Simulation summary

the reaction O2* → 2 O* on Ru(10-15) precovered with 5.9 C2H5 per nm², 1.35 nm² cell
functional: r2SCAN+rVV10//rev-vdW-DF2
remark: the same calculation in rev-vdW-DF2 missed its lab check on clean surfaces' barriers; it may split as it lands; the layer has a lower arrangement that the search missed; the layer rearranges into a higher form than its reference, and a lower one may exist; the search may have missed a lower arrangement of the layer
forward activation barrier from the adsorbed reactant: 0.11 eV

gas-phase electron–N2O collision process yielding the NO⁺ fragment ion, a neutral N atom and 2 free electrons, parent molecule: nitrous oxide
functional: r2SCAN-D4//ωB97X-D3(BJ)
thermodynamic threshold energy at 0 K: 14.72 eV

dissociation of InH(NH2)⁺ into InH⁺ and NH2 in the gas phase
functional: ωB97M-V//ωB97X-D3(BJ)
remark: not checked against measurements; a structure keeps a stray imaginary mode
energy change on dissociation at 0 K: 3.08 eV

wurtzite AlN co-doped with 12.5% Mg and 12.5% Hf on the cation sublattice, with the dopants restricted to every other basal plane, stress-free, Al36Mg6Hf6N48 cell, single domain
functional: DFT-r2SCAN
remark: the same calculation in r2SCAN+rVV10 missed its lab check
piezoelectric strain constant d33: 8.6 pm/V
piezoelectric strain constant d31: -3.4 pm/V
piezoelectric strain constant d15: -3.4 pm/V
clamped-film piezoelectric coefficient d33,f along c: 5.87 pm/V